Simulation summary

formula; symmetry; system; theory; remark; result
PtF₄(100) on top of MoSe₂(0001), fit 2; -; -; r2SCAN+rVV10; -; "work of separation W_sep 0.548 J/m2; shortest film–substrate distance 2.78 Å; potential step due to the interface dipole 4.06 eV"
InSb(100) on top of NaI(100); -; -; r2SCAN+rVV10; -; "work of separation W_sep 0.395 J/m2; shortest film–substrate distance 3.23 Å; potential step due to the interface dipole 0.746 eV"
In0.4375Al0.125Ga0.4375P/GaAs on GaAs(001); -; -; HSE06 + spin-orbit coupling; -; "conduction-band offset (second layer minus the first layer) -0.303 eV; valence-band offset (first layer minus the second layer) -0.522 eV; calculated bandgap of the first layer 2.13 eV; calculated bandgap of the second layer 1.30 eV"
TiO₂(100) (P4₂/mnm) on top of NbO₂(100); -; -; r2SCAN+rVV10; -; "work of separation W_sep 1.13 J/m2; shortest film–substrate distance 1.97 Å; potential step due to the interface dipole 1.39 eV"
Zr5CuBi3; P63/mcm; (0001) surface; r2SCAN+rVV10; -; E_vac − EF 3.4 eV
Al0.4375Ga0.5625As/Zn0.6875Mg0.3125S0.5625Se0.4375 on Ge(110); -; -; HSE06 + spin-orbit coupling; -; "valence-band offset (first layer minus the second layer) 1.34 eV; calculated bandgap of the first layer 1.92 eV; calculated bandgap of the second layer 2.92 eV"
β-In0.25Ga1.75O3/β-Ga2O3 on β-AlIn0.25Ga0.75O3(−201); -; -; a dielectric-dependent hybrid + spin-orbit coupling; this method failed a lab check: barrier for holes; valence-band offset (first layer minus the second layer) 0.156 eV
Nb₄AlC₃(0001) on top of RbN₃(100); -; -; r2SCAN+rVV10; -; "shortest film–substrate distance 1.96 Å; potential step due to the interface dipole 2.53 eV"